Computed values

Calculations on CsNb9S18 (P-6m2) with r2SCAN yield a formation energy per atom of -1.28 eV/atom.
With r2SCAN, we obtain for BaIrAs (P213, #198) a formation energy per atom of -0.92 eV/atom.